DFT results

We ran HSE06 on r²SCAN geometries on an In atom (bonded to 5 O; 3.93 Å from the defect) at interstitial H (charge -1; as a hydroxyl; nearest metals Ga at 2.4 Å, Zn at 2.7 Å, In at 2.7 Å, Ga at 2.9 Å and Ga at 3.0 Å) in InGaZnO₄ (amorphous) (remark: such values missed their lab check, which had only other elements; a learned potential made the glass; metals trap two of the electrons, and in HSE06 such forms are almost never as stable as charge +1; includes a lasting rearrangement of the glass) and found that its indium-115 quadrupolar coupling C_Q is 113 MHz. When an In atom (bonded to 5 O; to 6 O without the defect; 2.42 Å from the defect) at an O vacancy (charge +2; the missing O was bonded to 3 In and 1 Zn; nearest metals In at 2.2 Å, In at 2.2 Å, In at 2.4 Å, Zn at 2.9 Å and In at 3.6 Å) in amorphous InGaZnO_x (In/Ga/Zn molar ratio 2/1/1) is calculated with HSE06 on r²SCAN geometries (remark: such values missed their lab check, which had only other elements; a learned potential made the glass; includes a lasting rearrangement of the glass), the indium-115 quadrupolar coupling C_Q is 340 MHz.